Cu (#225), pair of substitutional chlorine atoms on the Cu sublattice, 108-site supercell by r2SCAN (remark: the two sharing one site, which wasn't tried, may be lower) -> Cl–Cl distance in the lowest-energy configuration found 2.91 Å